DFT results

At the PET-OMat-S (machine-learned potential) level, Fe2MnNi3 [C2/m] shows a lowest zone-center optical phonon frequency (negative if imaginary) of 142.9 cm-1.
At the PBEsol level, As5Ga3In2 [I-4m2] (+1.5% [110] uniaxial strain) shows a lowest zone-center optical phonon frequency (negative if imaginary) of 45.15 cm-1.
At the PET-OMat-S (machine-learned potential) level, CuZn2AlSe4 [I-42m] shows a lowest zone-center optical phonon frequency (negative if imaginary) of 65.43 cm-1.
At the bond-order (force field) level, wurtzite CdSe [P63mc] (-2% [0001] uniaxial strain) shows a lowest zone-center optical phonon frequency (negative if imaginary) of 58.67 cm-1.
According to MACE-MPA-0 (machine-learned potential), a 2D slab of MoS2 has a lowest zone-center optical phonon frequency (negative if imaginary) of 253.9 cm-1.
According to MACE-MPA-0 (machine-learned potential), Al8Mn4Ti [I4/mmm] has a lowest zone-center optical phonon frequency (negative if imaginary) of 51.92 cm-1.
At the PET-OMat-S (machine-learned potential) level, In2PAs [P-4m2] (+2% biaxial strain in the (100) plane, other dimensions held) shows a lowest zone-center optical phonon frequency (negative if imaginary) of 61.70 cm-1.
At the SevenNet-0 (machine-learned potential) level, Al3HgLa [I4mm] shows a lowest zone-center optical phonon frequency (negative if imaginary) of 46.77 cm-1.
According to MACE-MPA-0 (machine-learned potential), Fe3Pd5 [Pm] has a lowest zone-center optical phonon frequency (negative if imaginary) of 61.95 cm-1.
According to SevenNet-l3i5 (machine-learned potential), AlGaSb2 [R3m] has a lowest zone-center optical phonon frequency (negative if imaginary) of 43.65 cm-1.
At the SevenNet-l3i5 (machine-learned potential) level, Al4C4Hf [P-3m1] shows a lowest zone-center optical phonon frequency (negative if imaginary) of 63.86 cm-1.
According to PBE, Hf3O8Zr [P1] has a lowest zone-center optical phonon frequency (negative if imaginary) of 108.4 cm-1.
According to PET-MAD-S 1.6 (machine-learned potential), CdLi2Pb [Fm-3m] has a lowest zone-center optical phonon frequency (negative if imaginary) of 64.46 cm-1.
According to PET-OMat-S (machine-learned potential), InN4ScY2 [R3m] has a lowest zone-center optical phonon frequency (negative if imaginary) of 86.06 cm-1.
At the PBE level, CsCl-type CsH [Pm-3m] (+1.5% shear strain between [110] and [001]) shows a lowest zone-center optical phonon frequency (negative if imaginary) of 268.5 cm-1 and a direction-averaged optical dielectric constant of 3.567.
According to PBEsol, Al2AsP [R3m] (+2.4% biaxial strain parallel to (0001)) has a lowest zone-center optical phonon frequency (negative if imaginary) of 87.35 cm-1 and a direction-averaged optical dielectric constant of 9.105.